{"formula": "Sr2TiPbO6", "sg": "P4/mmm", "case": "at 6 GPa", "xc": "PBE0", "calculated smallest direct gap [eV]": 3.194}
{"formula": "Sn4S5TeSe2", "sg": "Cm", "xc": "optB88-vdW", "remark": "doubtful: the gap is so narrow that the bands may be crossed or inverted", "calculated smallest direct gap [eV]": 0.112}